First-principles data

Within r2SCAN, MnAl₂B₂ (#127) is found to have a bulk modulus B of 173 GPa.